Computed values

DFT-PBEsol gives CdKP (P6$_3$/mmc) a Θ$_D$ (elastic) of 264.9 K.